Simulation summary

Zn2In3Ga4 (space group C2/m) by r²SCAN → second-order elastic constant C46 -3.4 GPa
monoclinic Ga5In2Mg5 (space group #12) by r²SCAN → d_NN(Ga–Ga) 2.69 angstrom, Mg–Ga nearest-neighbor distance 2.90 angstrom, Mg–In nearest-neighbor distance 2.96 angstrom